First-principles data

PtSiGe in I-4; MACE-MPA-0 (machine-learned potential); bulk modulus B0: 141 GPa
NiAg2Sn4 in C2/m; PBEsol; bulk modulus B0: 83 GPa
Na2SnMoN4 in I-4; PET-OMat-S (machine-learned potential); bulk modulus B0: 68 GPa
Hf7AlN2 in Fm-3m, on the lattice of Ti7AlN2; PBEsol; bulk modulus B0: 352 GPa
HfTi2N2 in Immm; HSE06; bulk modulus B0: 217 GPa
In6Al2O in Fm-3m, on the lattice of Sc6Al2O; PET-OMat-S (machine-learned potential); bulk modulus B0: 99 GPa
La4In5Se13 in Pbam; SevenNet-0 (machine-learned potential); bulk modulus B0: 50 GPa
Y6ScAlN8 in P2/m; MACE-MPA-0 (machine-learned potential); bulk modulus B0: 165 GPa
Cd3BN3 in P4/mmm; PBEsol; bulk modulus B0: 118 GPa
CaPb2S3 in P-3m1, on the lattice of CaSn2S3; SevenNet-0 (machine-learned potential); bulk modulus B0: 63 GPa
Sc2Co3In in P63/mmc; r2SCAN; bulk modulus B0: 113 GPa
MnFe2Pb3 in Cmmm; HSE06; bulk modulus B0: 56 GPa
Hf3Pt5 in Pbam; PET-OMAD-S (machine-learned potential); bulk modulus B0: 200 GPa
MgHg2ZnTe4 in Pmm2; PET-OMAD-S (machine-learned potential); bulk modulus B0: 41 GPa
NaAlGeSe4 in I-4, on the lattice of AgAlGeSe4; PET-OMAD-S (machine-learned potential); bulk modulus B0: 37 GPa
pyrite-type silicon(IV) oxide; PET-OMat-S (machine-learned potential); bulk modulus B0: 309 GPa; vs experiment: SiO2 (amorphous, fused quartz): bulk modulus 36.4 GPa (ultrasonic)